Calculated properties

r2SCAN ΔSCF on r2SCAN+rVV10 geometries predicts that a Cl atom (in ClH2Si; bonded to Si; accepting an H bond from N) of the adsorbed product of the step N-H* + SiH2Cl2 → N-SiH2Cl* + HCl on Si(100)(2×1) with 0.5 ML NH₂ and 0.5 ML H paired on each dimer, with NH₂ confined to one side of the row (adsorbate coverage of 0.85 per nm²) (remark: not checked against measurements; the product may have lower forms) has a core-level Cl 2p3/2 binding-energy shift (relative to Cl bonded to Si in gaseous SiH2Cl2) of -2.24 eV, an initial-state part of the Cl 2p3/2 shift (relative to Cl bonded to Si in gaseous SiH2Cl2) of -0.75 eV and a final-state (screening) part of the Cl 2p3/2 shift (relative to Cl bonded to Si in gaseous SiH2Cl2) of -1.49 eV.

PBEsol on HSE06 geometries gives Hf on Al's site in theta-Al2O3 in C2/m (charge 0, spin 1/2, on the Al site with 6 O at a mean 1.93 Å, about Cs symmetry) a net spin on all the Al atoms of 0.25 electrons, a net spin on all the Hf atoms of 0.36 electrons and a net spin on all the O atoms of 0.39 electrons.

PBEsol ΔSCF on r2SCAN+rVV10 geometries predicts that a C atom (in CH2Zn; bonded to 2 H and Zn) of the adsorbed product of the step O-ZnMe* + H → O-Zn(CH2)* + H2 (earlier: ZnMe2 binds at O-H and loses Me as CH4) on α-cristobalite SiO2(101) with 4.9 single silanols per nm² (coverage 0.61 per nm²) (remark: its lab check passed, but had no case like this; the product may have lower forms; less sure, as electrons probably drifted into a level that the hole pulls down; about the mean of a spin-split line) has a core-level C 1s binding energy (from the vacuum level of the adsorbate-free surface, calibrated to one measured line) of 290.21 eV.

rev-vdW-DF2//r2SCAN+rVV10 gives the etch step *RuCl3 + *Cl → RuCl4(g) (the Ru is an adatom, and takes Cl from the terrace) on RuAl(110) with 4.0 Cl per nm² on its terrace (1.00 nm² cell) (remark: not checked against measurements; a structure isn't fully relaxed; its electronic state is in doubt; r2SCAN+rVV10's magnetism here may be an artefact; the open-shell product is less sure) a reaction energy (to the separated products) of 5.47 eV and a desorption energy of the gaseous product of 5.97 eV.

hybrid DFT (HSE06) gives Nᵢ diffusion in wurtzite BeO in P6₃mc, #186 (path: the lowest for long-range travel, charge -3) (remark: not checked against measurements) a migration barrier of 2.93 eV, a migration volume (positive if pressure raises the barrier) of 3.6 Å³, a slope of the migration barrier with tensile biaxial strain in the (001) plane of -16 meV/%, a slope of the migration barrier with tensile strain under uniaxial stress along [100] (minimum over orientations) of -44 meV/% and a slope of the migration barrier with tensile strain under uniaxial stress along [100] (maximum over orientations) of 52 meV/%.

RPBE//rev-vdW-DF2 gives the CH₃C* → CH₃* + C* step on the mixed Ni/Si-terminated (010) surface of NiSi (axes b < a < c) (remark: not checked against measurements) a reaction energy (each species adsorbed separately) of 0.22 eV.

ωB97M-V/C-PCM//B3LYP-D4 predicts that the aqueous etch step in which OH⁻ breaks the Si-N bond of Si(NH₂)₂-NH in silicon nitride modeled as the ring cluster Si(NH₂)₂NH(SiH₂NH)₃ (associative attack at 1 molar etchant, with 3 more water molecules included explicitly) (remark: this method missed its lab check; ωB97M-V's Si-N barriers are far below those from measured etch rates) has a Gibbs energy barrier at 25 °C (largest rise from the reactants or any minimum reached first) of 83.6 kJ/mol and a log10 of the Eyring rate per bond in s⁻¹ (25 °C, 1 mol/L of etchant) of -1.9.

DFT (r2SCAN) predicts that V_Sc-Zr_Sc in C-type Sc₂O₃ (charge state -2, on the Sc site with 6 O neighbors at 2.12 Å and the Sc site with 6 O neighbors at 2.08–2.16 Å) has a Bader charge of O (one atom 3.1 Å from the defect's centre) of -1.39 e, a Bader charge of O (one atom 3.6 Å from the defect's centre) of -1.39 e, a Bader charge of O (one atom 3.7 Å from the defect's centre) of -1.31 e, a Bader charge of O (one atom 3.8 Å from the defect's centre) of -1.31 e, a Bader charge of Sc (mean over 2 atoms 4.2 Å from the defect's centre) of 2.06 e and a Bader charge of Sc (one atom 4.8 Å from the defect's centre) of 2.06 e.

HSE06 on r2SCAN geometries gives a Zn atom (bonded to 5 O at 1.98 to 2.35 Å) in amorphous mixed oxide of indium, gallium and zinc in the atomic proportions 1:3:6 (non-defective cell, melt-quench realization 5) (remark: such values missed their lab check; a learned potential made the glass) a quadrupole coupling C_Q of ⁶⁷Zn of 32.4 MHz.

DFT (PBEsol) predicts that NbAl₃ in I4/mmm, #139 (D022 structure, [100] tensile loading, all other stress components relaxed to zero) has a true tensile stress (at 13.8% tensile strain) of 21.7 GPa and a true tensile stress (at 14.5% tensile strain) of 21.8 GPa.

rev-vdW-DF2 + harmonic transition-state theory predicts that near-surface diffusion of atomic B into the Cu(100) slab (1.7 B/nm², most stable site at depth ≤ 2.15 Å → most stable site at 2.15–4.3 Å depth) (remark: not checked against measurements; a host atom moved far off its site; metastable, as a structure with a displaced host atom lies lower; a whole plane shifted sideways, so it may depend on the slab's size) has a log10 of the rate constant in s⁻¹ (200 °C) of 3.9, a log10 of the rate constant in s⁻¹ (300 °C) of 5.4 and a log10 of the rate constant in s⁻¹ (400 °C) of 6.5.

r2SCAN+rVV10 predicts that t-PbZr₀.₅Ti₀.₅O₃(001) (space group P4mm) between Ni-terminated NiAl(001) electrodes in short circuit (16 cation planes thick, ending in (Zr,Ti)O2 below and PbO above, ordered alloy, CsCl-type NiAl strained to fit the film, abrupt single-domain model, polarized away from the top interface, planes counted from the interface that the polarization points away from) (remark: not checked against measurements) has an out-of-plane polar cation-anion offset in cation plane 7 of 0.38 Å, an out-of-plane polar cation-anion offset in cation plane 8 of 0.28 Å, an out-of-plane polar cation-anion offset in cation plane 9 of 0.38 Å, an out-of-plane polar cation-anion offset in cation plane 10 of 0.28 Å, an out-of-plane polar cation-anion offset in cation plane 11 of 0.38 Å and an out-of-plane polar cation-anion offset in cation plane 12 of 0.28 Å.

ωB97X-D3(BJ) gives the transition state for gas-phase oxidative addition of HF to RhH(CO)₃ to give RhH₂F(CO)₃ (reaction path with spin multiplicity 1) a magnitude of the imaginary frequency of 1163 cm-1 and a total Hirshfeld charge on the first reactant's atoms of 0.31 e.

r2SCAN+rVV10//rev-vdW-DF2 gives Pt(CH₂CCH₂) adsorbed on the Pt(111) surface (remark: the same calculation in rev-vdW-DF2 missed its lab check) a formation energy (against Pt(s), CH4(g) and H2(g)) of 3.32 eV.

HSE06 on r2SCAN geometries gives an O atom (of a hydroxyl; neighbours In at 2.20 Å (which has 6 O), In at 2.21 Å (6 O), In at 2.38 Å (5 O); H at 0.967 Å; 0.97 Å from the defect) at interstitial H (charge +1; as a hydroxyl; nearest metals In at 2.6 Å, In at 2.7 Å, In at 2.7 Å, In at 3.0 Å and In at 3.1 Å) in amorphous mixed oxide of indium, gallium and zinc in the atomic proportions 4:1:1 (remark: such values missed their lab check; a learned potential made the glass) a quadrupole coupling C_Q of ¹⁷O of -6.43 MHz and a field-gradient asymmetry η of 0.58.

HSE06 (partly with r2SCAN force constants) + T-matrix and Boltzmann transport gives Co_Si in zinc-blende Ge₀.₅Si₀.₅ in F4̄3m, #216 (ordered cell, neutral defect with 1 unpaired spin, defect density 1e20 cm⁻³) (remark: the same calculation in r2SCAN missed its lab check; leaves out scattering by the defect's spin or reorientation; rough, as its electronic state depends on the k-points; the real, disordered material conducts heat much less well) a mean phonon-defect scattering rate from the mass change alone (0.5 THz) of 0.0017 ns⁻¹, a mean phonon-defect scattering rate from the mass change alone (1 THz) of 0.030 ns⁻¹, a mean phonon-defect scattering rate from the mass change alone (1.5 THz) of 0.19 ns⁻¹, a mean phonon-defect scattering rate from the mass change alone (2 THz) of 0.92 ns⁻¹, a mean phonon-defect scattering rate from the mass change alone (3 THz) of 11 ns⁻¹ and a mean phonon-defect scattering rate from the mass change alone (4 THz) of 6.5 ns⁻¹.

binary-encounter-Bethe (BEB) theory on G0W0 levels//ωB97X-D3(BJ) gives gaseous TiCp(OMe)3 (name: (cyclopentadienyl)trimethoxotitanium) (remark: not checked against measurements) an electron-impact ionization rate coefficient (Maxwellian electrons, kT = 2 eV) of 8.8e-16 m³/s, an electron-impact ionization rate coefficient (Maxwellian electrons, kT = 3 eV) of 6.6e-15 m³/s, an electron-impact ionization rate coefficient (Maxwellian electrons, kT = 5 eV) of 4.1e-14 m³/s and an electron-impact ionization rate coefficient (Maxwellian electrons, kT = 10 eV) of 2.1e-13 m³/s.

hybrid DFT (HSE06) gives V_O-In_Zn in zincite (ZnO) (overall spin moment 1 μB when the defect charge is +2, 0 μB when it is +1) (remark: one charge is never the lowest (negative U); the pair isn't bound at some charges) a transition level above valence band (+2/+1) of 0.52 eV and a transition level below conduction band (+2/+1) of 2.02 eV.

r2SCAN on r2SCAN+rVV10 geometries gives a Cl atom (in ClMoO2; bonded to Mo) of the adsorbed product of the step C-H* + MoO2Cl2 → C-MoO2Cl* + HCl on diamond(111):H with one H bonded to every top-layer C (adsorbate coverage of 1.14 per nm²) (remark: the product may have lower forms) a Bader charge of Cl (ground state) of -0.53 e.

RPBE predicts that a single Ru atom adsorbed on the Ni(111) surface at a biaxial tensile strain of 1.5% (remark: not checked against measurements) has a hopping diffusion barrier in the easiest direction of 0.087 eV.

DFT (PBEsol) predicts that Ti_5 cluster on the clean m-HfO₂(1̄11) surface (lowest-energy structure found, unreacted with the surface) (remark: the same calculation in r2SCAN+rVV10 missed its lab check; rests on an intact structure that is metastable against reacting with the surface) has a binding energy per atom against isolated adatoms (positive if bound) of 1.32 eV, an energy to detach one atom as an isolated adatom of 1.50 eV and an energy to split into adsorbed clusters of 3 and 2 atoms of 1.88 eV.

a mean-field microkinetic model on RPBE//rev-vdW-DF2 (worse than guessing on published processes) gives MoCl₅/SiH₂I₂ thermal ALD of Mo₅Si₃ (MoCl₅ dosed first) on Si-terminated Mo₅Si₃(110) (doses: 10 Pa for 2 s then 100 Pa for 10 s, with 5 s purges) (remark: this model missed its lab check; some by-products' volatility is assumed; no growth of Mo5Si3; that may be false, as this functional puts deposition too far uphill; the amount may depend on the film's assumed reach) a net Mo growth per cycle (300 °C) of 0.00 atoms/nm², a net Si growth per cycle (300 °C) of 0.00 atoms/nm², a net Mo growth per cycle (400 °C) of -0.066 atoms/nm² and a net Si growth per cycle (400 °C) of -0.040 atoms/nm².

hybrid DFT (HSE06) predicts that O_F-O_F in CaF₂ in Fm3̄m, #225 (lowest-energy structure taken separately for each charge) (remark: not checked against measurements) has a relaxation volume (charge 0) of 3.7 Å³, a slope of the formation energy with tensile biaxial strain in the (001) plane (charge 0, minimum over orientations) of -124 meV/%, a slope of the formation energy with tensile biaxial strain in the (001) plane (charge 0, maximum over orientations) of 19 meV/%, a slope of the formation energy with tensile strain under uniaxial stress along [110] (charge 0, minimum over orientations) of -65 meV/% and a slope of the formation energy with tensile strain under uniaxial stress along [110] (charge 0, maximum over orientations) of 5 meV/%.

DFT (r2SCAN) gives an O atom (bonded to 3 Ga; 3.98 Å from the defect) at an O vacancy holding two H (charge 0; as two H on metals; the missing O was bonded to 3 Ga; nearest metals Ga at 1.8 Å, Ga at 1.9 Å, Ga at 2.0 Å, Ga at 2.8 Å and Ga at 3.2 Å) in amorphous Ga2O3 (remark: such values missed their lab check; a learned potential made the glass) a quadrupole coupling C_Q of ¹⁷O of 4.43 MHz and a field-gradient asymmetry η of 0.86.